At the transition-state theory on ωB97M-V//r²SCAN+rVV10 level, tricarbonyl(trimethylenemethane)ruthenium adsorbed on a full inhibitor layer of acetic acid (bound by AcOH + OH* → C2H3O2* + H2O; 3.4 per nm²) on amorphous SiO2 with 4.1 OH per nm² (1.45 nm² cell, gas at 10 Pa) (remark: not checked against measurements; one patch of a glass that a learned potential made; the slab has a lower form; with estimated vibrations) shows a lg θ_eq for molecular adsorption at 250 °C, with no reactions considered of -8.1.

At the transition-state theory on HSE06-D3(BJ)//r²SCAN+rVV10 level, the reaction Si3H8(g) + H* → SiH3* + Si2H6(g) (exchange with a surface group; the molecule's Si atom gives one of its own H atoms to the leaving group, and takes the surface's) at a surface Si atom on H-passivated Si(001)-(2×1) with one Ge atom immediately below the reaction site (surface supercell of 2.36 nm²) (remark: not checked against measurements; a higher saddle may lie on the way; a lower path may exist) shows a log10 of the rate constant in s⁻¹ from the adsorbed state at 800 °C of 3.9 and a log10 of the rate constant in s⁻¹ from the adsorbed state at 1000 °C of 5.2.

According to LAK on r²SCAN geometries, an O atom (bonded to 2 Ga and 1 Zn at 1.82 to 1.94 Å) in InGaZnO₄ (amorphous, low density, 5.53 g/cm³) (quenched structure 1, no defects) (remark: such values missed their lab check; a learned potential made the glass) has a ¹⁷O quadrupolar coupling constant C_Q of 4.37 MHz.

At the r²SCAN+rVV10//rev-vdW-DF2 level, dissociation of adsorbed cyclo[CH₂CH₂CH₂CH₂CH] into cyclo[CH₂CH₂CH₂CHCH]* and H* on N/Ti-terminated TiN(100) (remark: not checked against measurements) shows a ΔE_r (each adsorbed species calculated separately) of 0.68 eV.

At the r²SCAN+rVV10 on rescaled r²SCAN geometries level, I trapped at a vacancy of Al in CuAl2 (I4/mcm) (remark: not checked against measurements; the small cell strains the interstitial, raising its energy) shows a log10 of the vacancy concentration per host atom required to trap 50% of the I at 100 °C of -44.6, a log10 of the vacancy concentration per host atom required to trap 50% of the I at 400 °C of -24.6 and a log10 of the vacancy concentration per host atom required to trap 50% of the I at 800 °C of -15.4.

According to ωB97X-D3(BJ), the gas-phase ligand exchange WCl6 + AlH3 → WHCl5 + AlH2Cl has a W-H distance (new bond, first product) of 1.65 angstrom, a W–H Mayer bond order in the first product (new bond) of 0.87, a Hirshfeld stockholder charge on the first product's tungsten atom of 0.53 e, an Al-Cl distance (new bond, second product) of 2.10 angstrom, a Mayer bond order (MBO) of the newly formed Al–Cl bond in the second product of 1.18 and a net charge on Al in the second product from Hirshfeld population analysis of 0.52 e.

According to HSE06 on r²SCAN+rVV10 geometries, the Ruddlesden-Popper form of Sr₂ZrO₄ (no external stress) (remark: not checked against measurements) has an energy relative to 1 perovskite SrZrO3 + 1 rock-salt SrO of 64.6 meV per formula unit.

According to HSE06, the O interstitial next to a substitutional Al impurity (Oᵢ–Al_Si) in elemental silicon (minimum-energy configuration at every charge state) has a Fermi level above E_V at which the stable charge state changes between +1 and -1, for a hydrostatic volume change of -1.5% of 0.291 eV, a Fermi level above E_V at which the stable charge state changes between +1 and -1, for a hydrostatic volume change of +1.5% of 0.220 eV and a CTL (+1/-1) from the valence band edge at -1% strain, [110] uniaxial loading, most favourable orientation of 0.265 eV.

According to PBEsol on HSE06 geometries, a vacancy of As next to a vacancy of Ga in zinc-blende GaAs (F-43m) (charge -1, spin 1/2, about Cs symmetry, nucleus: Ga with 4 As at 2.45 to 2.47 Å, 4.07 Å from the atom with the most spin) (remark: this charge is never the stable one; the isotropic part lacks core polarization) has a Fermi contact term for ⁶⁹Ga of 73.4 MHz and an anisotropic part (A∥ − a_iso)/2 of the ⁶⁹Ga hyperfine interaction of 4.48 MHz.

According to RPBE on r²SCAN+rVV10 geometries, a shorted FeCAP made of (111)-oriented Pca21 Hf₀.₅Zr₀.₅O₂ and Ru(0001) electrodes (6 cation planes thick, ordered alloy, hcp Ru strained to fit the film, abrupt single-domain model, polarization counted from cubic fluorite, polarized from bottom to top, with one O vacancy just above cation plane 1 from the bottom (by its place in the cubic fluorite), on a site that is fourfold in the bulk, one per 45 Å², neutral cell) (remark: not checked against measurements) has a vacancy formation energy E_f (O₂ reference at 0 K, no correction) of 4.04 eV.

According to PBEsol, interstitial C at the asymmetric 70° grain boundary (10 -6 -4 1)/(8 -6 -2 -9) in hcp Ru (site ranked 19 of 94 from the most stable by a learned potential, 0.99 solute atoms per nm²) (remark: not checked against measurements) has a solute energy relative to that at its most favourable site in bulk Ru (negative values indicate a segregation tendency) of -1.17 eV.

At the RPBE on rescaled rev-vdW-DF2 geometries level, a single I-for-Ti substitution 4.0 Å under the terminating Al plane of Al₃Ti(110) (iodine relaxes away from the ideal site) (remark: the same calculation in rev-vdW-DF2 missed its lab check on pure metals; a host atom moved far off its site) shows a substitution energy of I for Ti (I referenced to gas-phase HI minus ½ H₂, Ti to solid Ti) of 3.93 eV.